DFT results

rhombohedral intermetallic Pd<sub>6</sub>AuIn<sub>8</sub> (10-11) surface (space group R-3), film 12.5 angstroms in thickness
functional: r²SCAN
electron work function: 4.4 eV

orthorhombic intermetallic NbPt<sub>2</sub> (space group Immm), Cr incorporated on the Nb sublattice, 1-in-9 replacement
functional: r²SCAN
DOS near E<sub>F</sub> (about ±0.4 eV): 0.542 states/eV per atom
near-E<sub>F</sub> spin polarization: 1.31 %
highest spin magnetic moment among all atomic sites: 3.043 Bohr magnetons

Co6BPb2 (space group Fm-3m)
functional: MACE-MPA-0 (machine-learned potential)
isotropic Poisson ratio (VRH): 0.347
longitudinal acoustic velocity (polycrystalline average): 4.527 km/s
v<sub>t</sub> (polycrystal): 2.193 km/s
θ<sub>D</sub> from the mean sound velocity: 313.1 K

NiGaSnSiO6 (space group R3)
functional: optB86b-vdW+SOC
DOS near E<sub>F</sub> (about ±0.4 eV): 0.338 states/eV per atom
highest spin magnetic moment among all atomic sites: 1.464 Bohr magnetons
maximum absolute local orbital moment: 0.137 Bohr magnetons